Simulation summary

formula & symmetry & case & theory & remark & result & observed \\
\hline
Ag & Fm-3m & - & GGA-PBE & - & electronic density of states near the Fermi level (within about 0.4 eV) 0.290 states/eV per atom; Hill-averaged shear modulus G$_{H}$ 28.08 GPa; VRH-averaged elastic modulus E 76.44 GPa; C11 112.0 GPa; C12 81.51 GPa; C44 42.21 GPa & shear modulus = 28 GPa (single crystal), Young's modulus = 82.7 GPa (isotropic), C11 = 124 GPa (fcc, 298 K), C12 = 93 GPa (single crystal, 300 K), C44 = 46 GPa (fcc, single crystal) \\
Ti$_{2}$HfCN$_{2}$ & P$\bar{3}$m1, no. 164 & - & vdW-DF & - & electronic density of states near the Fermi level (within about 0.4 eV) 0.326 states/eV per atom & - \\
InAlPSb & R3m & neutral Sb vacancy, 28-atom cell & DFT-LDA & - & electronic density of states near the Fermi level (within about 0.4 eV) 0.168 states/eV per atom & - \\
Zr$_{2}$InC MAX phase & P6$_{3}$/mmc, no. 194 & Cl on the C site (Cl$_{\mathrm{C}}$), 1 of 8 replaced & GGA-PBEsol & - & electronic density of states near the Fermi level (within about 0.4 eV) 0.379 states/eV per atom & - \\
bcc niobium & - & - & GGA-PBEsol & doubtful & electronic density of states near the Fermi level (within about 0.4 eV) 1.308 states/eV per atom & - \\
TaMoC$_{2}$ & P$\bar{6}$m2, no. 187 & N on the C site (N$_{\mathrm{C}}$), 1 of 24 replaced & r2SCAN meta-GGA & - & electronic density of states near the Fermi level (within about 0.4 eV) 0.457 states/eV per atom & - \\
W$_{3}$Mo$_{5}$ & Pmmm, no. 47 & Nb on the W site (Nb$_{\mathrm{W}}$) (next to 6 Mo and 2 W), doped with 16.7% niobium & GGA-PBE & - & electronic density of states near the Fermi level (within about 0.4 eV) 0.540 states/eV per atom & - \\
Ti$_{2}$CGe MAX phase & - & - & r2SCAN meta-GGA & - & electronic density of states near the Fermi level (within about 0.4 eV) 0.386 states/eV per atom & - \\
Pt$_{2}$Si$_{3}$ & P6$_{3}$/mmc, no. 194 & - & LAK & - & electronic density of states near the Fermi level (within about 0.4 eV) 0.266 states/eV per atom & - \\
TaNbN & P31m & Sb substituting for Ta, 16.7% Sb & GGA-PBEsol & - & electronic density of states near the Fermi level (within about 0.4 eV) 0.396 states/eV per atom & - \\
RuWO$_{5}$ & Amm2, no. 38 & N on the O site (N$_{\mathrm{O}}$) (next to 2 W), +0.75% biaxial strain in the (100) plane (indexed on the ordered cell), 10% N doping & r2SCAN meta-GGA & - & electronic density of states near the Fermi level (within about 0.4 eV) 0.257 states/eV per atom & - \\
Co2Si-type dinickel germanide & - & - & DFT-LDA & - & electronic density of states near the Fermi level (within about 0.4 eV) 0.497 states/eV per atom & - \\
ZrTiSe$_{2}$Te$_{2}$ & - & I on the Se site (I$_{\mathrm{Se}}$) (next to 2 Ti and 1 Zr) in a sheet, doped with 25% iodine & GGA-PBE & - & electronic density of states near the Fermi level (within about 0.4 eV) 0.460 states/eV per atom & - \\
monoclinic WTiMo2Te8 & Cm, #8 & neutral W_i, 24-atom cell & r2SCAN meta-GGA & - & electronic density of states near the Fermi level (within about 0.4 eV) 0.236 states/eV per atom & - \\
LiAuAsCl & Pmmn, no. 59 & neutral As vacancy (V$_{\mathrm{As}}$), cell size N$_{atoms}$ = 32 & PBE+D3 & - & electronic density of states near the Fermi level (within about 0.4 eV) 0.216 states/eV per atom & - \\
Hf$_{3}$CN$_{2}$ & I4/mmm, no. 139 & - & PW91 & - & electronic density of states near the Fermi level (within about 0.4 eV) 0.224 states/eV per atom & - \\